Calculated properties

compound; space group; theory; energy of formation [eV/atom]
MoBa2N2; Ibam; r2SCAN; -0.54
Ir8Rh8Sc6Ge7; Fm-3m; r2SCAN; -0.74
InNiBaO4; P2/m; r²SCAN+U; -1.71
Cu5RuO4; P-1; r2SCAN; -0.62
Nb6C; P-1; r2SCAN; -0.17
In5Si2; C2/m; r2SCAN; 0.02
V2SiO4; Fd-3m; HSE06; -2.72
Mo7N24; Im-3m; r2SCAN; -0.05
HfGaAuO3; P21/c; r²SCAN+rVV10; -2.47
Ga8Si; P42/n; r2SCAN; 0.13
Mo2Ni3N4; P-1; r2SCAN; -0.23
CoTeO4; P21/c; r2SCAN; -1.14
CrScTe2; P-3m1; r2SCAN; -0.91
MgLiCsH4; P63mc; r2SCAN; -0.35
BiVTa2; P-3m1; r²SCAN+rVV10; 0.04
ZrAs2O5; P-1; r²SCAN+rVV10; -2.19